DFT results

r2SCAN meta-GGA predicts that V3PtN in C2/m has a separation of the closest pair of atoms of 1.958 angstrom.